DFT results

compound  space group  system  theory  cell volume per atom [Å³/atom]
Ba2ZrSnO6  Fm-3m, no. 225  at 6 GPa  PBEsol  13.8